DFT results

* orthorhombic TiSi2O6 [C222], ordered, space group P2, 33% unlike pairs: rigid-ion Morse (force field) energy per atom referenced to the C222-ordered phase with 67% unlike pairs 10.56 meV per atom